DFT results

MeOH adsorbed on fluorinated α-Al2O3(0001), with 15.3 bridging F per nm², coverage 0.73 per nm², intact by r²SCAN+rVV10 → closest-contact distance between adsorbate O and surface Al atoms not bonded to each other 3.12 Å, largest Δr(C–H) upon adsorption -0.007 Å, largest Δr(C–O) upon adsorption 0.004 Å, largest Δr(O–H) upon adsorption 0.001 Å